compound & symmetry & system & theory & remark & result \\
\hline
α-Al2O3 & R-3c & Be on Al's site, net spin 2 μB at charge +1 and 1 μB at charge 0 & HISS & such values missed their lab check & relaxation energy (charge +1, from the geometry of charge 0) 1.50 eV; Huang Rhys factor (charge +1, from the geometry of charge 0) 22; effective phonon energy (charge +1, along the +1/0 configuration coordinate) 62 meV; relaxation energy (charge 0, from the geometry of charge +1) 1.62 eV; Huang Rhys factor (charge 0, from the geometry of charge +1) 22; effective phonon energy (charge 0, along the +1/0 configuration coordinate) 66 meV \\
gallium monoarsenide & - & sulfur-vacancy pair (SAs–VGa), net spin 1 μB at charge -1 and 0 μB at charge -2 & HSE & such values missed their lab check & relaxation energy (charge -1, from the geometry of charge -2) 0.13 eV; Huang Rhys factor (charge -1, from the geometry of charge -2) 9.9; effective phonon energy (charge -1, along the -1/-2 configuration coordinate) 12 meV; relaxation energy (charge -2, from the geometry of charge -1) 0.16 eV; Huang Rhys factor (charge -2, from the geometry of charge -1) 12; effective phonon energy (charge -2, along the -1/-2 configuration coordinate) 13 meV \\
elemental silicon & - & silver on a lattice site (AgSi) & DD-RSH-CAM & unreliable, as a larger cell changes the relaxation energy greatly & relaxation energy (electron capture at charge +1) 0.16 eV \\
gallium mononitride & - & boron-beryllium pair (BGa–BeGa), net spin 1 μB at charge 0 and 0 μB at charge -1 & r²SCAN & the pair isn't bound at some charges; from an extrapolated curve; such values missed their lab check & relaxation energy (charge 0, from the geometry of charge -1) 0.81 eV; Huang Rhys factor (charge 0, from the geometry of charge -1) 19 \\
zinc-blende Si0.5Ge0.5 & - & boron-vacancy pair (BGe–VGe), an ordered alloy, net spin 0 μB at charge -1 and 1 μB at charge -2, in a metastable form at charge -1 & DD-r2SCAN & the same atoms are lower as another defect; the spin is unsure; the pair isn't bound at some charges; such values missed their lab check & relaxation energy (charge -1, from the geometry of charge -2) 0.16 eV; Huang Rhys factor (charge -1, from the geometry of charge -2) 7.0; effective phonon energy (charge -1, along the -1/-2 configuration coordinate) 23 meV; relaxation energy (charge -2, from the geometry of charge -1) 0.15 eV; Huang Rhys factor (charge -2, from the geometry of charge -1) 6.3; effective phonon energy (charge -2, along the -1/-2 configuration coordinate) 24 meV \\
bixbyite diindium trioxide & - & zinc-vacancy pair (ZnIn–VIn), on the In site with 6 O neighbours at a mean 2.18 Å and the In site with 6 O neighbours at a mean 2.19 Å, net spin 0 μB at charge -2 and 1 μB at charge -3, in a metastable form at charge -2 & DD-r2SCAN & one charge is never the lowest (negative U); a lower electronic state was found; the pair isn't bound at some charges; such values missed their lab check & relaxation energy (charge -2, from the geometry of charge -3) 2.79 eV \\
monoclinic gallium sesquioxide & - & zirconium-vacancy pair (ZrGa–VGa), on the Ga site with 4 O neighbours at a mean 1.84 Å and the Ga site with 4 O neighbours at a mean 1.84 Å, net spin 2 μB at charge +2 and 1 μB at charge +1 & HSE & the same atoms are lower as another defect; one charge is never the lowest (negative U); the pair isn't bound at some charges; such values missed their lab check & relaxation energy (charge +2, from the geometry of charge +1) 1.45 eV; relaxation energy (charge +1, from the geometry of charge +2) 2.54 eV \\
α-tin(II) oxide & P4/nmm & oxygen vacancy defect (VO), net spin 0 μB at charge +2 and 1 μB at charge +1 & DD-r2SCAN & one charge is never the lowest (negative U); such values missed their lab check & relaxation energy (charge +2, from the geometry of charge +1) 0.65 eV; Huang Rhys factor (charge +2, from the geometry of charge +1) 33; effective phonon energy (charge +2, along the +2/+1 configuration coordinate) 16 meV; effective phonon energy (charge +1, along the +2/+1 configuration coordinate) 17 meV \\
HfZrO4 & Pc & Al on Zr's site next to interstitial H, net spin 1 μB at charge -1 and 0 μB at charge -2, in a metastable form at charge -2 & r²SCAN & one charge is never the lowest (negative U); one charge would lose its carrier to a band; from an extrapolated curve; such values missed their lab check & relaxation energy (charge -2, from the geometry of charge -1) 0.62 eV; Huang Rhys factor (charge -2, from the geometry of charge -1) 16 \\
alpha-quartz silicon(IV) oxide & P3_221 & zirconium-oxygen pair (Zr_Si–O_i), net spin 1 μB at charge -1 and 0 μB at charge -2, in a metastable form at charge -2 & DD-r2SCAN & such values missed their lab check & relaxation energy (charge -1, from the geometry of charge -2) 2.50 eV; relaxation energy (charge -2, from the geometry of charge -1) 2.53 eV \\
c-boron nitride & - & manganese on the boron site (MnB), net spin 2 μB at charge +2 and 1 μB at charge +1 & HSE & such values missed their lab check & relaxation energy (charge +2, from the geometry of charge +1) 0.34 eV; Huang Rhys factor (charge +2, from the geometry of charge +1) 2.8; effective phonon energy (charge +2, along the +2/+1 configuration coordinate) 102 meV; relaxation energy (charge +1, from the geometry of charge +2) 0.36 eV; Huang Rhys factor (charge +1, from the geometry of charge +2) 2.8; effective phonon energy (charge +1, along the +2/+1 configuration coordinate) 110 meV \\
indium gallium zinc oxide & P2/m & aluminum-lithium pair (AlGa–LiZn), with its cations ordered, net spin 1 μB at charge 0 and 0 μB at charge -1 & DD-r2SCAN & the pair isn't bound at some charges; from an extrapolated curve; such values missed their lab check & relaxation energy (charge 0, from the geometry of charge -1) 1.10 eV; Huang Rhys factor (charge 0, from the geometry of charge -1) 29 \\